Simulation summary

WSeTe (P-6m2) was studied in r2SCAN (remark: doubtful: it includes the strain energy of another functional's geometry), where its energy of formation equals -0.31 eV/atom. Within PBEsol, Al₃Sn (I4/mmm) is found to have an energy of formation of 0.12 eV/atom. Within r2SCAN, MoSSe (P6̄m2) (remark: doubtful: it includes the strain energy of another functional's geometry) is found to have an energy of formation of -0.85 eV/atom. Al₂LaYO₆ (R32) (superlattice with 1/1 periodicity) was studied in r2SCAN (remark: doubtful: it includes the strain energy of another functional's geometry), where its energy of formation equals -3.58 eV/atom. Within PBEsol, SnPb3Se4 (R3m) is found to have an energy of formation of -0.51 eV/atom. Within LDA, MoRu₂Co (P6̄m2) is found to have an energy of formation of 0.13 eV/atom. Within PBEsol, TaMo₂ (Fmmm) is found to have an energy of formation of -0.09 eV/atom. Within PBE, MnFeCo₂Pt₂Ni₂ (Pmmm) (superlattice with 2/2 periodicity) is found to have an energy of formation of -0.15 eV/atom.